Calculated properties

| compound | symmetry | functional | remark | calculated bandgap energy [eV] |
|---|---|---|---|---|
| ZrRh2P2 | P-3m1 | r2SCAN | - | 0.00 |
| NaInC2O6 | Pbcn | HSE06 | - | 5.62 |
| Ag2MoO6Te | R3 | HSE06 | - | 3.25 |
| Ho4O5Cl2 | R-3m | HSE06 | 4f levels left out | 5.81 |